Simulation summary

r2SCAN predicts that the barium cerium cobalt nitride BaCe2CoN4 in Cmcm, orthorhombic has a separation of the two highest valence bands in the VBM spin channel of 0.00 eV. r2SCAN with spin–orbit coupling predicts that CsRhS2 in R-3m has an energy separation of the spin-split valence bands of 0.00 meV, a VB spin-splitting coefficient α of 0.00 eV Å, an energy separation of the spin-split conduction bands of 0.00 meV and a coefficient α of the linear-in-k spin splitting in the conduction band of 0.00 eV Å.